{"formula": "−3.0% biaxially strained Si(001)-2×1 with H termination", "case": "neutral S atom on Si's site, cell area 2.22 nm²", "xc": "RPBE//r2SCAN+rVV10", "remark": "r2SCAN+rVV10 missed its lab check; a carrier lies partly on the slab's underside; includes a rearrangement of the surface; other bonds change too; the dopant has lost some of that site's bonds", "energy to move the atom from the ninth to the third atomic layer in the trough between dimer rows, negative if favourable [eV]": -0.23}